## TiSn2S6 (P-3m1, trigonal), +2.4% biaxial strain in the (0001) plane
hybrid DFT (HSE06) results
calculated minimum direct band gap: 1.176 eV